Computed values

* ZnCu3Ca2 (10-10) surface (space group P6_3/mmc), t_film = 13.8 Å: SOGGA N(E) within ~0.2 eV of EF 0.551 states/eV per atom
* MgSc5Ni4 (space group P4/mmm), (110) surface, 6.7 Å film: r²SCAN (remark: doubtful) N(E) within ~0.2 eV of EF 0.679 states/eV per atom
* AlZn2PdY4 (10-10) surface (space group R-3m), t_film = 7.2 Å: r²SCAN N(E) within ~0.2 eV of EF 0.826 states/eV per atom
* Rh2CaGeP (100) surface (space group I4mm), t_film = 6.0 Å: HSE06 (remark: doubtful) N(E) within ~0.2 eV of EF 0.313 states/eV per atom
* Sn2NbS6 (space group P-31m), 2D slab, 2 monolayers: rVV10 N(E) within ~0.2 eV of EF 0.217 states/eV per atom
* GaInCa3 (001) surface (space group Cmcm), t_film = 7.9 Å: GGA-PBEsol (remark: doubtful) N(E) within ~0.2 eV of EF 0.805 states/eV per atom
* Ta3Nb4 (space group I4/mmm), (110) surface, 7.0 Å film: GGA-PBEsol N(E) within ~0.2 eV of EF 1.269 states/eV per atom
* Ag2Y3Si4 (space group C2/m): HSE12s+SOC N(E) within ~0.2 eV of EF 0.273 states/eV per atom
* Sn4Rh (001) surface (space group I4_1/acd), t_film = 11.6 Å: r²SCAN N(E) within ~0.2 eV of EF 0.422 states/eV per atom
* CrMo3Nb4 (space group P4/mmm): HSE12 N(E) within ~0.2 eV of EF 0.541 states/eV per atom
* Ti3Ge (010) surface (space group Cmcm), t_film = 9.1 Å: WC N(E) within ~0.2 eV of EF 1.142 states/eV per atom
* NiIr2 (space group Immm): r²SCAN N(E) within ~0.2 eV of EF 1.053 states/eV per atom, ⟨vF⟩ 3.809 10⁵ m/s
* YbAu2Si2, (100) film, about 11 Å thick, with Ag for the outermost Au: HSE06 (remark: doubtful) N(E) within ~0.2 eV of EF 0.334 states/eV per atom
* AuIrLa3 (space group Cmcm): r²SCAN N(E) within ~0.2 eV of EF 0.803 states/eV per atom
* CrK2FrO4 (100) surface (space group I-42m), t_film = 15.9 Å: GGA-PBEsol N(E) within ~0.2 eV of EF 0.623 states/eV per atom, spin polarization near EF 99.96 %, largest local spin magnetic moment μ_spin 0.846 Bohr magnetons
* Hf4O (space group Fdd2): HSE06 N(E) within ~0.2 eV of EF 0.344 states/eV per atom
* Nb5Se4 (space group I4/m): LDA N(E) within ~0.2 eV of EF 0.574 states/eV per atom
* HfNi6Si6 (space group P6/mmm), (10-11) surface, 7.4 Å film: SOGGA N(E) within ~0.2 eV of EF 0.668 states/eV per atom
* Ru2Co2NiSi10, (110) film, about 9 Å thick (on the ordered crystal's own axes): r²SCAN N(E) within ~0.2 eV of EF 0.377 states/eV per atom
* GdSi (space group Pnma): r²SCAN N(E) within ~0.2 eV of EF 0.598 states/eV per atom, spin polarization near EF -35.68 %, largest local spin magnetic moment μ_spin 7.307 Bohr magnetons
* NiRu4Hf5 (110) surface (space group P4/mmm), t_film = 9.0 Å: r²SCAN N(E) within ~0.2 eV of EF 0.680 states/eV per atom
* Pt4Rh4Mo (100) surface (space group I4/mmm), t_film = 16.3 Å: MS-B86bl N(E) within ~0.2 eV of EF 1.120 states/eV per atom
* Zn5PdPt4 (space group P4/mmm): GGA-PBEsol N(E) within ~0.2 eV of EF 0.221 states/eV per atom, Voigt–Reuss–Hill shear modulus 70.87 GPa, Young's modulus (Voigt–Reuss–Hill average) 189.8 GPa, elastic stiffness coefficient c11 321.4 GPa, elastic stiffness coefficient c12 105.5 GPa, elastic stiffness coefficient c13 170.5 GPa
* FeIn2Se4 (space group I-42m): r²SCAN+rVV10 N(E) within ~0.2 eV of EF 0.083 states/eV per atom, spin polarization near EF -99.99 %, largest local spin magnetic moment μ_spin 3.436 Bohr magnetons
* Ni2ScGe2 (space group I4/mmm): GGA-PBEsol N(E) within ~0.2 eV of EF 0.765 states/eV per atom
* Pt2W, film with its surfaces parallel to the (010) planes, approximately 8 Å thick, with Au on the outermost Pt sites: r²SCAN N(E) within ~0.2 eV of EF 0.848 states/eV per atom
* Rh2NbCa, film with its surfaces parallel to the (110) planes, ~9 Å thick, indexed on the ordered crystal's axes: r²SCAN N(E) within ~0.2 eV of EF 0.738 states/eV per atom
* Ti4GeC2Bi (space group P-6m2): r²SCAN+SOC N(E) within ~0.2 eV of EF 0.555 states/eV per atom
* Sn2Pd4La (100) surface (space group P4_2/mnm), t_film = 4.0 Å: MS0 N(E) within ~0.2 eV of EF 0.734 states/eV per atom
* Mo3Nb2 (10-11) surface (space group R-3m), t_film = 11.2 Å: rMS-RPBEl N(E) within ~0.2 eV of EF 0.799 states/eV per atom
* Ti2Ge (10-10) surface (space group P-62m), t_film = 11.9 Å: r²SCAN+SOC N(E) within ~0.2 eV of EF 0.897 states/eV per atom
* AuNi (110) surface (space group P4/nmm), t_film = 8.0 Å: GGA-PBEsol N(E) within ~0.2 eV of EF 1.246 states/eV per atom, largest local spin magnetic moment μ_spin 0.656 Bohr magnetons